DFT results

F-covered Si(110) with one adatom bound to each topmost Si, etch step (*Si)(*SiF)SiF2 + F2(g) → (*SiF)SiF3 + *SiF (F2 breaking the Si-Si back bond; once the site has reacted with 1 F2), cell area 1.25 nm² by rev-vdW-DF2//r2SCAN+rVV10 (remark: not checked against measurements) -> product energy relative to the separated reactants -8.08 eV
AlHCl_ads → AlH_ads + Cl_ads on aluminum-terminated NiAl(100) by optB88-vdW//rev-vdW-DF2 (remark: this method puts whole depositions too far uphill) -> reaction energy E_rxn, non-interacting separate adsorbates -0.36 eV
reaction Ir(cod)(Cp)* + O* → Ir(cyclo[CCHCHCHCH])(cod)* + OH* on Ir(100), cod: 1,5-cyclooctadiene by rev-vdW-DF2 (remark: this method puts whole depositions too far uphill; an adsorbate's ring lies on the surface, and has nearly left its metal) -> reaction energy E_rxn, non-interacting separate adsorbates -3.70 eV
dissociation of adsorbed N₂H₄ into NH₂NH* and H* on Ru(0001) bearing 2.9 trimethylenemethane per nm², 1.02 nm² cell, tmm: trimethylenemethane by rev-vdW-DF2 (remark: not checked against measurements) -> reaction energy E_rxn, non-interacting separate adsorbates -0.63 eV
*RuF₅ + *AlCl₃ → *AlCl₃F + *RuF₄ on the mixed Al/Ru-terminated RuAl(110) surface by optB88-vdW//rev-vdW-DF2 (remark: this method puts whole depositions too far uphill) -> reaction energy E_rxn, non-interacting separate adsorbates -1.40 eV
phosphorus-doped oxide (PSG) with 1 P per 8 Si (Si₃₂P₄O₇₄ cell), reaction P=O + HCl → P(Cl)-OH of one molecule with one P=O bond, at one 1.45 Å bond chosen for a low-energy saddle point, where the P under attack has 4 O neighbours and the O of the double bond has 1 P by r2SCAN+rVV10 (remark: this method missed its lab check on reaction energies; the glass is a bond-switching model) -> overall reaction energy from the free gas molecule and guest-free glass to the product (negative if downhill) 0.65 eV
surface reaction SiCl₂(a) → SiCl(a) + Cl(a) on the Si termination of HfSi(210) (unit cell axes b < c < a) by RPBE//rev-vdW-DF2 (remark: not checked against measurements) -> reaction energy E_rxn, non-interacting separate adsorbates -0.42 eV
the reaction BOC(CH3)(CHC(CH3)(O))* → acac* + B* on Rh(100), acac: acetylacetonate by RPBE//rev-vdW-DF2 (remark: not checked against measurements) -> reaction energy E_rxn, non-interacting separate adsorbates 0.21 eV
otherwise unpassivated Ge(001)-(2×1), reaction BCl2* → BCl* + Cl* (decomposition of an adsorbed fragment; the group's Cl moves to a surface Ge atom that is three or more bonds from its site, and its B atom bonds to a surface Ge atom that is bonded to its site) at neighbouring atoms of two dimers in one row (Ge-BCl2 and Ge-Cl), 2.56 nm² supercell by RPBE//r2SCAN+rVV10 (remark: not checked against measurements; other bonds change too) -> reaction energy 0.42 eV
Ta(CH₃O)₂(NH₂)* → Ta(CH₃O)₂* + NH₂* on the N-terminated ε-TaN(101̄1) surface by RPBE//rev-vdW-DF2 (remark: this method puts whole depositions too far uphill) -> reaction energy E_rxn, non-interacting separate adsorbates -0.56 eV
elementary step SiH₃Cl* → SiH₃* + Cl* on Mo₃Si(110) (Si termination) with PF₃ pre-adsorbed at 3.7 per nm², supercell area of 1.35 nm² by optB88-vdW//rev-vdW-DF2 (remark: not checked against measurements; the layer rearranges into a higher form than its reference, and a lower one may exist) -> reaction energy E_rxn, non-interacting separate adsorbates -0.01 eV
transfer of one hydrogen atom from SiH₂I₂* to the surface, leaving SiHI₂*, on Co/Si-terminated CoSi(100) with Si preadsorbed at an areal density of 13.7 nm⁻², supercell area of 1.17 nm² by RPBE//rev-vdW-DF2 (remark: not checked against measurements) -> reaction energy E_rxn, non-interacting separate adsorbates -1.31 eV
elementary step SiHCl₃* → SiHCl₂* + Cl* on CoSi₂(111) (Si termination) with CO pre-adsorbed at 3.6 per nm², supercell area of 1.12 nm² by r2SCAN+rVV10//rev-vdW-DF2 (remark: not checked against measurements) -> reaction energy E_rxn, non-interacting separate adsorbates -0.43 eV
Hf(NH)F₂* fragmentation step giving HfF₂* + NH* on a HfN(100) slab with an Hf/N mixed termination by optB88-vdW//rev-vdW-DF2 (remark: this method puts whole depositions too far uphill) -> reaction energy E_rxn, non-interacting separate adsorbates 1.33 eV
Mo(CH₂CHCHCH₂)₃* + O* -> Mo(CH₂CHCHCH₂)₂(CH₂CHCCH₂)* + OH* on Mo (110) by optB88-vdW//rev-vdW-DF2 (remark: this method puts whole depositions too far uphill) -> reaction energy E_rxn, non-interacting separate adsorbates 0.95 eV
reaction MoO₂Br₂* + SiI₃* → MoO₂Br* + SiBrI₃* on hexagonal MoSi₂(101̄1) with Si termination by RPBE//rev-vdW-DF2 (remark: this method puts whole depositions too far uphill; the surface itself rearranges; an adsorbate has partly split) -> reaction energy E_rxn, non-interacting separate adsorbates 0.25 eV
CHNH(ads) → CNH(ads) + H(ads) on Al/Cu-terminated η2-CuAl(001) in the b < c < a axis setting by r2SCAN+rVV10//rev-vdW-DF2 (remark: not checked against measurements) -> reaction energy E_rxn, non-interacting separate adsorbates 1.27 eV
reaction Ni(Me-amd)2* → Ni(Me-amd)* + Me-amd* on Al-terminated Ni2Al3(10-11), Me-amd: N,N'-dimethylacetamidinate by RPBE//rev-vdW-DF2 (remark: this method puts whole depositions too far uphill) -> reaction energy E_rxn, non-interacting separate adsorbates -1.51 eV
(2×1)-reconstructed Si₀.₅Ge₀.₅(100) surface with each dimer atom terminated by one chlorine atom, etch step (*Si)GeCl3 + *Ge-Cl → *Si + *Ge + GeCl4(g) (GeCl4 leaving, with a neighbour's Cl; once the site has reacted with 2 Cl2), at the Ge that starts bonded to Cl at 2.18, Cl at 2.18, Cl at 2.19, Cl at 2.78 and Si at 2.53 Å, whose 2.53 Å bond breaks, 1.22 nm² cell by rev-vdW-DF2//r2SCAN+rVV10 (remark: r2SCAN+rVV10 missed its lab check on desorption; includes the strain of a crowded layer; may include the relief of strain in an etched pit; one random arrangement of the alloy) -> ΔE_rxn (to separated products) -0.64 eV, desorption energy E_des of the volatile product 0.26 eV
Cl loss from SiHCl₃* to give SiHCl₂* and Cl* on the Si-terminated (101̄2) facet of TaSi₂ already carrying 11.8 Si adatoms per nm², supercell area of 1.53 nm² by rev-vdW-DF2 (remark: not checked against measurements) -> reaction energy E_rxn, non-interacting separate adsorbates -1.07 eV
reaction Si2H6* → 2 SiH3* on Ru/Si-terminated CsCl-type RuSi(110) precovered with 6.2 CO per nm², supercell area of 0.97 nm² by rev-vdW-DF2 (remark: not checked against measurements; an adsorbate has partly split; an adsorbed state may be short-lived; it may split as it lands) -> reaction energy E_rxn, non-interacting separate adsorbates -1.47 eV
the reaction TiCpCl2* → TiCl2* + (Cp)* on Si-terminated TiSi(210) (axes b < c < a) by optB88-vdW//rev-vdW-DF2 (remark: this method puts whole depositions too far uphill) -> reaction energy E_rxn, non-interacting separate adsorbates 0.58 eV
SiH₃CH₃(a) → SiH₂CH₃(a) + H(a) on Si-terminated t-WSi₂(112) predosed to a coverage of 12.9 O atoms/nm², supercell area of 1.24 nm² by optB88-vdW//rev-vdW-DF2 (remark: not checked against measurements; the surface itself rearranges; may include a further rebuilding of the surface) -> reaction energy E_rxn, non-interacting separate adsorbates -0.09 eV
hydroxylated rutile SnO2(110), with 4.7 terminal OH and 4.7 bridging OH per nm², reaction O-Sn(NMe2)3* + OH → O-Sn(NMe2)2(OH)* + NMe2 (ligand's substitution by a radical; following O-H* + Sn(NMe2)4 → O-Sn(NMe2)3* + HNMe2; the grafted Sn is bonded to one O and one OH of the surface), 1.29 nm² cell by RPBE//r2SCAN+rVV10 (remark: not checked against measurements; sensitive to the slab's thickness; the starting surface has a lower form) -> reaction energy from separated reactants to separated products -2.01 eV
otherwise clean Ge(111)-2×2 with adatoms, reaction H* + H* → H2(g) (recombinative desorption) at an adatom and the nearest rest atom (Ge-H and Sn-H), 1.66 nm² supercell by r2SCAN+rVV10 (remark: not checked against measurements) -> reaction energy to the separated products 0.14 eV, energy change of reaction up to the adsorbed products 0.12 eV, desorption energy E_des (gaseous product) 0.02 eV
α-cristobalite SiO₂(101) with 4.9 single Si-OH groups per nm², reaction O-WCl4* + N2H4 → O-WCl3(NHNH2)* + HCl (co-reactant's ligand exchange; following O-H* + WCl5 → O-WCl4* + HCl; the grafted W is bonded to one O and one OH of the surface), 1.63 nm² supercell by HSE06-D3(BJ)//r2SCAN+rVV10 (remark: not checked against measurements; other bonds change too) -> reaction energy from separated reactants to separated products -0.06 eV, reaction energy from separated reactants to adsorbed products, before desorption -0.70 eV, desorption energy E_des (gaseous product) 0.65 eV
clean InAs(111)B-2×2, reaction SiH4(g) → SiH3* + H* (dissociative adsorption) at two atoms of one trimer (bare As and bare As), 1.92 nm² cell by RPBE//r2SCAN+rVV10 (remark: not checked against measurements; other bonds change too) -> reaction energy from separated reactants to product 1.46 eV
ZrF₄ (β polymorph), (1̄11) surface, ligand transfer F* + In(CH3)3 → CH3* + InF(CH3)2, which hands CH3 to a top Zr atom (originally bonded to 6 F), 1.80 nm² supercell by HSE06-D3(BJ)//r2SCAN+rVV10 (remark: not checked against measurements) -> reaction energy from the separated reactants to the separated products 1.16 eV, reaction energy from the separated reactants to the adsorbed products, before desorption -0.90 eV, desorption energy of the product molecule 2.06 eV
reaction RhF5* → RhF4* + F* on Si-terminated MnP-type RhSi(011) (axes b < a < c) precovered with 7.6 F per nm², supercell area of 1.58 nm² by r2SCAN+rVV10//rev-vdW-DF2 (remark: this method puts whole depositions too far uphill; the surface itself rearranges; the layer rearranges into a higher form than its reference, and a lower one may exist; an adsorbed state may be short-lived; the search may have missed a lower arrangement of the layer) -> reaction energy E_rxn, non-interacting separate adsorbates -3.59 eV
elementary step Si(CH₃)₃(N(C(CH₃)(NCH₃))(CH₃))(ads) → Me-amd(ads) + Si(CH₃)₃(ads) on the Ni(111) surface, Me-amd: N,N'-dimethylacetamidinate by r2SCAN+rVV10//rev-vdW-DF2 (remark: not checked against measurements) -> reaction energy E_rxn, non-interacting separate adsorbates -0.56 eV
MgSiO₃ in non-crystalline form, reaction Si-O + H2 → Si-H + H-O of one molecule with one Si-O bond, at a representative 1.68 Å Si–O bond, with the attacked Si coordinated by 4 O, and the leaving O by 2 Si and 1 Mg at 90° and 154° to that bond by PBE0-D3(BJ) on r2SCAN+rVV10 geometries (remark: the same calculation in r2SCAN+rVV10 missed its lab check on reaction energies; a learned potential made the glass; other bonds change too; the search is unsure in glasses with a metal) -> overall reaction energy from the free gas molecule and guest-free glass to the product (negative if downhill) 1.51 eV
amorphous HfAl2O5, reaction Hf-O + NH3 → Hf-NH2 + H-O of one molecule with one Hf-O bond, at one 3.89 Å bond picked for a low transition state, with the attacked Hf bonded to 6 O, and the leaving O to 1 Al and 2 Hf at angles of 64°, 67° and 134° to the bond by r2SCAN on r2SCAN+rVV10 geometries (remark: the same calculation in r2SCAN+rVV10 missed its lab check on reaction energies; a learned potential made the glass; other bonds change too; the search is unsure in glasses with a metal; the attacked bond doesn't fully break; counted from a lower form of the glass) -> overall reaction energy from the free gas molecule and guest-free glass to the product (negative if downhill) -0.10 eV